Computed values

Within PET-OMat-S (machine-learned potential), TaAg8 in I4/mmm (+0.8% biaxial strain in the (001) plane) is found to have a volume of 17.9 Å³/atom.

tetragonal CuMg5Rh in P4/mmm, No. 123 was studied in AM05, where its volume equals 18.9 Å³/atom.

Within GGA-PBEsol, orthorhombic S3SeY4 in Cmmm, No. 65 is found to have a volume of 21.0 Å³/atom.

trigonal Ag2Co2In3Sb3 in P3m1, No. 156 (ε_[1-100] = -2.4%, uniaxial) was studied in r2SCAN+SOC, where its volume equals 21.2 Å³/atom.

Within MACE-MPA-0 (machine-learned potential), hexagonal GaMnNi in P63/mmc, No. 194 is found to have a volume of 13.0 Å³/atom.

Within HSE, rhombohedral Cd2MgTe4Zn in R3m, No. 160 (R3m ordering, 30% unlike pairs) is found to have a volume of 33.3 Å³/atom.

tetragonal Pd3Y2Zn in P4/mmm, No. 123 (under biaxial strain of +2% in the (001) plane) was studied in PET-OMat-S (machine-learned potential), where its volume equals 19.6 Å³/atom.

Within MACE-MPA-0 (machine-learned potential), rhombohedral BiO3Ti in R-3c, No. 167 is found to have a volume of 12.5 Å³/atom.